Calculated properties

[r²SCAN+rVV10] clean GaAs(110) slab, surface Ga atom (bonded to 3 As, and to C of the adsorbate; 0.3 Å below the adsorbate-free surface's top heavy atom) beside intact adsorbed hexafluorobutadiene, coverage 0.74 per nm²: length of the shortest gallium–arsenic bond = 2.43 Å, longest Ga-As bond distance = 2.49 Å, interatomic distance of the Ga-C bond (substrate to adsorbate) = 2.05 Å